G0W0@ωB97X-D3(BJ)//ωB97X-D3(BJ) run on gaseous Cu(OH)(dmap), name: (1-dimethylamino-2-propoxo)(hydroxo)copper (remark: not checked against measurements) finished: binding energy of the occupied level numbered 43 from the HOMO, degenerate sets counted once = 22.9 eV, binding energy of the occupied level numbered 44 from the HOMO, degenerate sets counted once = 23.9 eV, binding energy of the occupied level numbered 45 from the HOMO, degenerate sets counted once = 24.3 eV, binding energy of the occupied level numbered 46 from the HOMO, degenerate sets counted once = 28.7 eV, binding energy of the occupied level numbered 47 from the HOMO, degenerate sets counted once = 29.0 eV, binding energy of the occupied level numbered 48 from the HOMO, degenerate sets counted once = 29.9 eV